First-principles data

Q: What does r2SCAN give for W$_2$RuC (P-3m1, no. 164)?
A: The E$_f$ is 0.05 eV/atom.

Task: estimate the r2SCAN result for K$_2$MgGeTe$_4$ (I-42m, no. 121).
Answer: cell volume per atom 33.7 Å3/atom

Q: What does r2SCAN give for Mo$_6$FeCo$_2$B$_6$ (Immm, no. 71)?
A: The bulk modulus K is 308 GPa.

Q: What does r2SCAN give for SrCaAu$_2$As$_2$ (Pmma, no. 51)?
A: The E$_f$ is -1.02 eV/atom.